First-principles data

| compound | space group | system | functional | remark | result |
|---|---|---|---|---|---|
| Co3Ge2 | Pmma | - | r2SCAN+DMFT at 600 K with a fixed double counting | with mostly assumed scattering | paramagnet's electronic thermal conductivity at 600 K by DMFT 21.2 W/(m K) |
| HfCoGa | P-62m | - | r2SCAN+DMFT at 600 K with a fixed double counting | with mostly assumed scattering | paramagnet's electronic thermal conductivity at 600 K by DMFT 18.2 W/(m K) |
| Fe2Be | I4/mcm | u: 0.5, j: 0.1, double counting: fixed, bands: r2scan, kelvin: 600 | r2SCAN+DMFT at 600 K with U = 0.5 eV, J = 0.1 eV and a fixed double counting | with mostly assumed scattering | paramagnet's electronic thermal conductivity at 600 K by DMFT 32.7 W/(m K) |
| La4Re6O19 | I23 | - | r2SCAN+DMFT at 600 K | with mostly assumed scattering | paramagnet's electronic thermal conductivity at 600 K by DMFT 2.6 W/(m K); paramagnet's power factor at 600 K by DMFT 0.0 μW/(cm K²) |
| MnAl2Si | P6_3/mmc | - | r2SCAN+DMFT at 600 K with a fixed double counting | with mostly assumed scattering | paramagnet's electronic thermal conductivity at 600 K by DMFT 26.3 W/(m K) |
| G-phase Ta6Co16Ge7 | - | - | r2SCAN+DMFT at 600 K with a fixed double counting | with mostly assumed scattering | paramagnet's electronic thermal conductivity at 600 K by DMFT 8.1 W/(m K) |
| Heusler Fe2VSi | - | - | r2SCAN+DMFT at 600 K with a fixed double counting | with mostly assumed scattering | paramagnet's electronic thermal conductivity at 600 K by DMFT 12.9 W/(m K) |
| Co5Al6 | Immm | - | r2SCAN+DMFT at 600 K with a fixed double counting | with mostly assumed scattering | paramagnet's electronic thermal conductivity at 600 K by DMFT 26.4 W/(m K) |
| VFe3Si2 | P-3m1 | - | r2SCAN+DMFT at 600 K with a fixed double counting | with mostly assumed scattering | paramagnet's electronic thermal conductivity at 600 K by DMFT 5.7 W/(m K) |
| Fe3GaSi2 | P6/mmm | j: 0.1, double counting: fixed, bands: r2scan, kelvin: 600 | r2SCAN+DMFT at 600 K with J = 0.1 eV and a fixed double counting | with mostly assumed scattering | paramagnet's electronic thermal conductivity at 600 K by DMFT 36.0 W/(m K) |
| Lu2Co2Zn | Cmmm | - | r2SCAN+DMFT at 600 K with a fixed double counting | with mostly assumed scattering | paramagnet's electronic thermal conductivity at 600 K by DMFT 26.8 W/(m K) |
| TcCo2In4 | P4/mmm | - | r2SCAN+DMFT at 600 K with a fixed double counting | with mostly assumed scattering | paramagnet's electronic thermal conductivity at 600 K by DMFT 22.8 W/(m K) |